Simulation summary

Calculations on clean Si0.5Ge0.5(100)-p(2×2) with buckled dimers and adsorbed SiF4 (coverage 0.82 per nm², reacted: split into SiF3 (on Ge) and F (on Si), 1 Si-F bond opened) with ωB97M-V//r2SCAN+rVV10 (remark: the same calculation in r2SCAN+rVV10 missed its lab check; one random arrangement of the alloy; other products may be lower) yield a reactive adsorption energy from the gas (negative if exothermic) of -1.62 eV.
With HSE06-D3//r2SCAN+rVV10, we obtain for PCl3 adsorbed on Si(100)-(2×1), with one OH and one H on each dimer, and every OH on the same side of the row (coverage 0.85 per nm², reacted: split into PCl2 (on Si) and Cl (on Si), 1 P-Cl bond opened) (remark: not checked against measurements; other products may be lower) a reactive adsorption energy from the gas (negative if exothermic) of -1.30 eV.
Calculations on SiCl2 on hydroxylated α-cristobalite SiO2(101) with 4.9 Q3 silanols per nm² (coverage 0.61 per nm², reacted: SiOHCl2 (with OH from the surface, on Si)) with RPBE-D3//r2SCAN+rVV10 (remark: the same calculation in r2SCAN+rVV10 missed its lab check; other products may be lower) yield a reactive adsorption energy from the gas (negative if exothermic) of -1.58 eV.
With r2SCAN+rVV10, we obtain for SiMe3Cl adsorbed on bare β-Ga2O3(010) (coverage 0.73 per nm², reacted: split into SiC3H9 (on O) and Cl (on Ga), 1 Si-Cl bond opened) (remark: not checked against measurements; the surface is metastable, as it has a lower form; other products may be lower) a reactive adsorption energy from the gas (negative if exothermic) of -2.89 eV.
With ωB97M-V//r2SCAN+rVV10, we obtain for MoF6 adsorbed at the hydroxylated (001) surface of anatase TiO2, with a terminal OH density of 4.7 nm⁻² (coverage 0.78 per nm², reacted: split into MoOF5 (with O from the surface, on Ti) and F (on Ti), 1 Mo-F bond opened) (remark: not checked against measurements; the real surface's reconstruction is left out; other products may be lower) a reactive adsorption energy from the gas (negative if exothermic) of -2.58 eV.
With rev-vdW-DF2, we obtain for GaEt3 adsorbed on Ir(111), with a quarter layer of O in fcc hollows (2×2) (coverage 0.98 per nm², reacted: split into GaC2H5 (on Ir and O), C2H5 (on O) and C2H5 (on Ir), 2 Ga-C bonds opened) (remark: not checked against measurements; other products may be lower) a reactive adsorption energy from the gas (negative if exothermic) of -3.53 eV.
Calculations on O3 adsorbed on clean Ge(100)-(2×2), primitive cell, buckled dimers (coverage 0.78 per nm², reacted: split into O (on Ge) and O2 (on Ge), 1 O-O bond opened) with HSE06-D3//r2SCAN+rVV10 (remark: the same calculation in r2SCAN+rVV10 missed its lab check; other products may be lower) yield a reactive adsorption energy from the gas (negative if exothermic) of -6.22 eV.
With r2SCAN+rVV10, we obtain for SOCl2 adsorbed on bare Ru(0001) (coverage 0.99 per nm², reacted: split into SO (on Ru) and 2 × Cl (on Ru), 2 S-Cl bonds opened) (remark: this method missed its lab check) a reactive adsorption energy from the gas (negative if exothermic) of -7.19 eV.
Calculations on 2,2,6,6-tetramethyl-3,5-heptanedione (enol) adsorbed on amorphous Si3N4 with 4.3 NH2 and 4.3 NH per nm² (coverage 0.43 per nm², reacted: 1 of its O on 1 Si, 1 of its C on 1 N, inserted into a surface bond, and in the surface 1 Si-N bond opened) with rev-vdW-DF2//r2SCAN+rVV10 (remark: not checked against measurements; one small patch, and a learned potential made the glass; the surface is metastable, as it has a lower form; other products may be lower) yield a reactive adsorption energy from the gas (negative if exothermic) of -0.70 eV.
Calculations on Al(NMe2)3 adsorbed on amorphous Al2O3 with 7.2 OH per nm² (coverage 0.90 per nm², reacted: AlC6H19N3 (with H from the surface, on Al and O)) with RPBE-D3//r2SCAN+rVV10 (remark: not checked against measurements; one small patch, and a learned potential made the glass; counts from the monomer, though the vapour can be largely dimers; the surface is metastable, as it has a lower form; other products may be lower) yield a reactive adsorption energy from the gas (negative if exothermic) of -3.09 eV.
With rev-vdW-DF2, we obtain for AlMe2(OiPr) adsorbed on bare Mo(110) (coverage 0.89 per nm², reacted: split into AlC4H10O (on Mo) and CH3 (on Mo), 1 Al-C bond opened) (remark: the same calculation in r2SCAN+rVV10 missed its lab check; counts from the monomer, though the vapour can be largely dimers; other products may be lower) a reactive adsorption energy from the gas (negative if exothermic) of -2.97 eV.
With vdW-DF2, we obtain for PCl3 adsorbate on a clean NiSi(010) substrate, space group Pnma (No. 62, standard setting), b shortest (coverage 0.89 per nm², reacted: split into PCl2 (on Ni and Si) and Cl (on Si), 1 P-Cl bond opened) (remark: not checked against measurements; the thin slab distorts; the surface is metastable, as it has a lower form; other products may be lower) a reactive adsorption energy from the gas (negative if exothermic) of -2.04 eV.